compound, space group, theory, remark, resistivity due to electron-phonon scattering at 295 K [μΩ-cm], "phonon-limited electron mean free path at 295 K, calculated as ρλ divided by the phonon-limited resistivity [nm]"
cubic ordered Mg₀.₅Zn₀.₅Ag, #225, RPBE + Boltzmann transport with electron-phonon scattering, the same calculation in r2SCAN missed its lab check, 5.68, 16.1